Q³ α-cristobalite SiO2(101) surface (4.9 SiOH nm⁻²), band of the Si-O stretch of O bonded to Hf and Si (one mode per cell) at the reacting site after the step O-H* + Hf(MeCp)2Me(OMe) → O-Hf(MeCp)2(OMe)* + CH4, cell area 1.6 nm² by r2SCAN+rVV10 (remark: the product may have lower forms) → mean length of the bonds involved in the stretch 1.596 Å, Cartesian force constant of the bonded pair projected onto the bond axis 28.7 eV/Å², fraction of the band's vibrational character from the assigned motion 50 %
Si(111), with one H on each top Si atom, ordered monolayer of the alkene C13H24 (Si-H* + R-CH=CH2 → Si-CH2CH2R*, R = undec-10-enyl), 5.21 molecules per nm², 2 per cell by optB88-vdW on rev-vdW-DF2 geometries (remark: this kind of calculation missed its lab check; such changes were mostly too negative) → WF shift vs. uncoated substrate (flat-band vacuum-level step) -0.57 eV
am-InGaZnO4, O atom (bonded to 2 In and 1 Ga; 2.80 Å from the defect) at interstitial H (charge -1; as H on metal; nearest metals Zn at 1.6 Å, In at 1.9 Å, Zn at 2.5 Å, Ga at 3.5 Å and Ga at 3.5 Å) by r2SCAN (remark: not checked against measurements; a learned potential made the glass; usually not the lowest form at this charge; without the cell's charged background, about 0.2 eV higher per unit of positive charge; with the core hole its sign may differ) → initial-state O 1s core-level binding energy shift relative to the O average in the defect-free film -0.35 eV, O 1s binding energy shift in the initial-state approximation, relative to the same atom without the defect 0.05 eV
cubic ZrC (space group Fm-3m, No. 225), Ta_i diffusion by RPBE on r2SCAN geometries (remark: not checked against measurements) → migration barrier in all three dimensions 1.60 eV, dissolution energy of Ta at the rate-limiting saddle point (reference: bulk tantalum) 9.86 eV
amorphous Ga-Zn-O with Ga:Zn = 2:1, O atom (bonded to 3 Ga; 2.71 Å from the defect) at an O vacancy holding one H (charge +1; as H on metal; the missing O was bonded to 2 Ga and 1 Zn; nearest metals Ga at 2.1 Å, Zn at 2.4 Å, Ga at 2.5 Å, Ga at 2.6 Å and Zn at 3.2 Å) by r2SCAN (remark: such values missed their lab check; a learned potential made the glass) → ¹⁷O QCC (C_Q) 5.32 MHz, EFG asymmetry parameter η 0.36
polar Pca2₁ phase of ZrO2 with 6.25 cat.% Sr and 12.5 cat.% Nb, σ = 0, Zr26Nb4Sr2O64 SQS (one configuration), monodomain, direction 1 = longest axis, direction 3 = +P defined from the fluorite structure by LDA (remark: not checked against measurements) → stress-form piezoelectric constant (e33) -1.43 C m⁻², stress-form piezoelectric constant (e31) -1.41 C m⁻², stress-form piezoelectric constant (e32) -2.05 C m⁻², stress-form piezoelectric constant (e15) -0.04 C m⁻², stress-form piezoelectric constant (e24) 1.08 C m⁻²
amorphous 1:4:1 indium-gallium-zinc oxide, O atom (of a hydroxyl; neighbours Ga at 1.96 Å (which has 6 O), Zn at 2.01 Å (4 O), Ga at 2.13 Å (5 O); H at 0.983 Å; 0.98 Å from the defect) at interstitial H (charge -1; as a hydroxyl; nearest metals Zn at 2.4 Å, Ga at 2.4 Å, Ga at 2.4 Å, Ga at 2.5 Å and Ga at 2.7 Å) by r2SCAN (remark: such values missed their lab check; a learned potential made the glass; metals trap two of the electrons, and in HSE06 such forms are almost never as stable as charge +1; includes a lasting rearrangement of the glass) → ¹⁷O QCC (C_Q) -4.52 MHz, EFG asymmetry parameter η 0.06
GaP (F-43m) with Cd on 6.25% of the Ga sites (1.5×10²¹ cm⁻³), periodic array of neutral dopants, at the undoped r2SCAN lattice, no spin-orbit coupling by LAK on r2SCAN geometries (remark: the same calculation in HSE06 missed its lab check) → m*_opt (holes) 0.541 m_0, unscreened Drude plasma energy 1.98 eV
amorphous SiO2 sandwiched between TiN(001) electrodes with 1.7 additional O atoms/nm², Ti atom (bonded to 4 N at 1.94 to 2.14 Å and 1 O at 2.23 Å; 2.8 Å from the defect's centre; in the electrode's outer plane) at Al on N's site (2.0 Å into the amorphous SiO2 from the electrode's outer plane) in a stack by r2SCAN ΔSCF (remark: atoms' shifts narrowly missed their lab check; one small model of the interface; atoms move off their sites) → ΔEB(Ti 2p) relative to the same atom in the defect-free system -0.93 eV
cubic MgO (space group Fm-3m, No. 225), struck O lattice atom, struck atom bonded to 6 Mg, 81 eV transferred, single event, 184 atoms per cell, 0 K, initial momentum along [0.63 1 -0.58], 40° off the direction to a bonded atom, Mg lying 3.5 Å downrange at a lateral offset of 0.9 Å by r2SCAN molecular dynamics → PKA kinetic energy at t = 312.9 fs 0.03 eV
first transition state in the aqueous cleavage of the Si-O bond of SiF3-OAl(OH)3⁻ (a cluster model of a silicate of Al) by water, 3 further explicit waters, in pure water, associative path; at this point: Si-O forms by B3LYP-D4/C-PCM → Si–O_LG distance (LG: leaving group) 1.562 Å, abs(ν_imag) 77 cm-1, Si-O distance (forming bond) 2.586 Å, attack angle relative to the bond to the leaving group 83 °
amorphous 10:1:1 indium-gallium-zinc oxide, O atom (bonded to 4 In; to 3 In without the defect; 2.74 Å from the defect) at an O vacancy with one H 2.5 Å away (charge -1; as H on metal; the missing O was bonded to 2 In and 1 Ga; the metals nearest to the vacant site are In at 1.4 Å, Ga at 1.6 Å, In at 2.2 Å, In at 3.2 Å and In at 3.5 Å) by r2SCAN (remark: such values missed their lab check; a learned potential made the glass; metals trap two of the electrons, and in HSE06 such forms are almost never as stable as charge +1) → ¹⁷O QCC (C_Q) 1.73 MHz, EFG asymmetry parameter η 0.89